First-principles data

Task: estimate the DFT (r2SCAN) result for a Zn atom (bonded to 3 O at 1.83 to 2.01 Å) in amorphous InGaZnO4 of low density (4.75 g/cm³) (defect-free, quenched sample 2) (remark: such values missed their lab check; a learned potential made the glass).
Answer: quadrupole coupling C_Q of ⁶⁷Zn 51.0 MHz and field-gradient asymmetry η 0.59